Formula; System; Method; Remark; Result
bare tungsten(110); "reaction [C5H7O2]* + Hf(NMe2)4 → NMe2* + [C5H7O2]Hf(NMe2)3* (Hf(NMe2)4 = tetrakis(dimethylamido)hafnium) at a full inhibitor layer of acetylacetone (enol) (bound by Hacac → C5H7O2* + ½ H2; 2.7 per nm²), 1.48 nm² supercell"; optB88-vdW//r²SCAN+rVV10; "not checked against measurements; from a constrained structure, not a true saddle"; "energy of the transition state with respect to the separated reactants 2.21 eV; activation barrier relative to the adsorbed state 3.14 eV"
a-Al2O3 with an OH site density of 7.2 sites/nm²; "reaction O-H* + AlMe2(OiPr) → O-AlMe(OiPr)* + CH4 (AlMe2(OiPr) = isopropoxodimethylaluminium) at a full inhibitor layer of bis(dimethylamino)dimethylsilane (bound by SiMe2(NMe2)2 + H* → SiC4H12N* + C2H7N; 1.8 per nm²), 1.11 nm² supercell"; optB88-vdW//r²SCAN+rVV10; "not checked against measurements; one patch of a glass that a learned potential made; the slab has a lower form"; "energy of the transition state with respect to the separated reactants -0.98 eV; activation barrier relative to the adsorbed state 0.99 eV; inhibitor-induced shift in transition-state energy (inhibited minus uninhibited surface, each at its best site) 0.83 eV; reaction energy from the separated reactants to the adsorbed products -2.96 eV; overall energy change of reaction from isolated reactants to isolated products -2.60 eV"
methylated amorphous SiO2 with 2.8 Si-CH3/nm² and 1.4 OH/nm² (model of SiOCH); "reaction O-[C6H15Si]* + Ru(EtCp)2 → O-Ru(EtCp)* + [C6H15Si]EtCp (Ru(EtCp)2 = bis(ethylcyclopentadienyl)ruthenium) at a full inhibitor layer of butyl(dimethylamino)dimethylsilane (bound by SiMe2(nBu)(NMe2) + H* → SiC6H15* + C2H7N; 0.7 per nm²), 1.45 nm² supercell"; r²SCAN+rVV10; "not checked against measurements; a higher saddle may lie on the way; from a constrained structure, not a true saddle; one patch of a glass that a learned potential made; the slab may have a lower form"; "energy of the transition state with respect to the separated reactants 3.08 eV; activation barrier relative to the adsorbed state 3.78 eV"
bare molybdenum(110); "reaction MoCp2H2 → C10H11Mo* + H* (by C-H scission; MoCp2H2 = bis(cyclopentadienyl)dihydridomolybdenum) at a full inhibitor layer of butanethiol (bound by BuSH → C4H9S* + ½ H2; 5.9 per nm²), less one molecule per cell,, 1.54 nm² supercell"; r²SCAN+rVV10; "not checked against measurements; the inhibitors move aside, over an unknown barrier; the top may be a constrained point on the way into the layer"; "energy of the transition state with respect to the separated reactants 0.61 eV; inhibitor-induced shift in transition-state energy (inhibited minus uninhibited surface, each at its best site) 3.70 eV"
pristine TiN(100); "reaction [C2H2N3]* + Ru(EtCp)2 → EtCp* + [C2H2N3]Ru(EtCp)* (Ru(EtCp)2 = bis(ethylcyclopentadienyl)ruthenium) at a full inhibitor layer of 1,2,4-triazole (bound by triazole → C2H2N3* + ½ H2; 5.6 per nm²), 1.78 nm² supercell"; rev-vdW-DF2//r²SCAN+rVV10; "not checked against measurements; from a constrained structure, not a true saddle"; "energy of the transition state with respect to the separated reactants 8.30 eV; activation barrier relative to the adsorbed state 9.24 eV"
a-HfO2 with an OH site density of 6.7 sites/nm²; "reaction O-H* + MoCl5 → O-MoCl4* + HCl at a full inhibitor layer of (dimethylamino)trimethylsilane (bound by SiMe3(NMe2) + H* → SiC3H9* + C2H7N; 2.5 per nm²), less one molecule per cell,, 1.19 nm² supercell"; optB88-vdW//r²SCAN+rVV10; "not checked against measurements; from a constrained structure, not a true saddle; one patch of a glass that a learned potential made; the true top may be higher"; "energy of the transition state with respect to the separated reactants -0.25 eV; activation barrier relative to the adsorbed state 1.84 eV; inhibitor-induced shift in transition-state energy (inhibited minus uninhibited surface, each at its best site) 1.63 eV"
non-crystalline Si3N4 with 4.3 surface NH2 and 4.3 surface NH per square nanometer; "reaction [C7H5O2]* + MoCl5 → Cl* + [C7H5O2]MoCl4 at a full inhibitor layer of benzoic acid (bound by PhCOOH + NH2* → C7H5O2* + NH3; 4.3 per nm²), 1.16 nm² supercell"; HSE06-D3(BJ)//r²SCAN+rVV10; "not checked against measurements; from a constrained structure, not a true saddle; its edge-sharing tetrahedra may be unusually reactive; one patch of a glass that a learned potential made; the slab has a lower form"; energy of the transition state with respect to the separated reactants 3.66 eV
bare ruthenium(0001); "reaction [C2H3O2]* + Ru(EtCp)(dmpd) → dmpd* + [C2H3O2]Ru(EtCp)* (Ru(EtCp)(dmpd) = (2,4-dimethylpentadienyl)(ethylcyclopentadienyl)ruthenium) at a full inhibitor layer of acetic acid (bound by AcOH → C2H3O2* + ½ H2; 7.6 per nm²), 1.57 nm² supercell"; r²SCAN+rVV10; "not checked against measurements; a surface atom is drawn up, over an unknown barrier; from a constrained structure, not a true saddle"; "energy of the transition state with respect to the separated reactants 7.93 eV; activation barrier relative to the adsorbed state 8.45 eV"
clean (001) surface of C54-type TiSi2; "reaction Ru(tmm)(CO)3 → Ru(CO)3* + tmm* (Ru(tmm)(CO)3 = tricarbonyl(trimethylenemethane)ruthenium) at a full inhibitor layer of aniline (bound by aniline → C6H6N* + H*; 4.5 per nm²), 1.57 nm² supercell"; optB88-vdW//r²SCAN+rVV10; "not checked against measurements; from a constrained structure, not a true saddle; the inhibitors move aside, over an unknown barrier; the slab has a lower form"; "energy of the transition state with respect to the separated reactants 3.42 eV; activation barrier relative to the adsorbed state 3.94 eV; inhibitor-induced shift in transition-state energy (inhibited minus uninhibited surface, each at its best site) 5.85 eV"
bare Cu(111); "reaction [C8H17S]* + Hf(NMe2)4 → NMe2* + [C8H17S]Hf(NMe2)3 (Hf(NMe2)4 = tetrakis(dimethylamido)hafnium) at a full inhibitor layer of 1-octanethiol (bound by OctSH → C8H17S* + ½ H2; 6.1 per nm²), 1.48 nm² cell"; rev-vdW-DF2//r²SCAN+rVV10; "not checked against measurements; a surface atom is drawn up, over an unknown barrier; an inhibitor lifts off the surface, over an unknown barrier; from a constrained structure, not a true saddle"; "energy of the transition state with respect to the separated reactants 3.37 eV; activation barrier relative to the adsorbed state 3.82 eV"